compound, system, functional, remark, result
gaseous AlMe2F, name: fluorodimethylaluminium, ωB97M-V without VV10//ωB97X-D3(BJ), not checked against measurements, mean static electronic polarizability 7.52 Å³
wurtzite AlN, "Si diffusing interstitially, path: the lowest for long-range travel within one plane, charge +4", HSE06 hybrid DFT, depends on the cell's size; a rival form or path lies close; not checked against measurements, lowest principal value of the saddle's elastic dipole less the ground state's orientation average (positive if it expands the crystal) 7.0 eV; middle principal value of the saddle's elastic dipole less the ground state's orientation average (positive if it expands the crystal) 7.8 eV; highest principal value of the saddle's elastic dipole less the ground state's orientation average (positive if it expands the crystal) 16.5 eV
surface reaction CHCHCHCCHCO* + O* ⟶ CCHCHCCHCO* + OH* on the Ir(111) slab, -, rev-vdW-DF2, -, C-H distance in the transition state (breaking bond) 1.38 Å; H-O distance in the transition state (forming bond) 1.30 Å; magnitude of the transition state's imaginary frequency (rigid slab) 1647 cm-1; net Bader charge on the adsorbate in the transition state -1.28 e; zero-point correction to the forward barrier -0.17 eV
OH-terminated α-cristobalite SiO₂(101) bearing 4.9 single Si–OH groups per square nanometer, "F atom (bonded to Hf; one of 4 alike) of intact adsorbed HfF4, adsorbed at a surface density of 0.61 × 10¹⁴ per cm²", r²SCAN on r²SCAN+rVV10 geometries, -, "Bader charge of F (ground state) -0.69 e; Bader charge of F (with the core hole, counting its charge) 0.06 e; adsorbate's gain of Bader electrons with the core hole (which overstates the charge transfer) 0.11; range of the initial-state F 1s shifts over the like atoms (highest less lowest) 0.23 eV"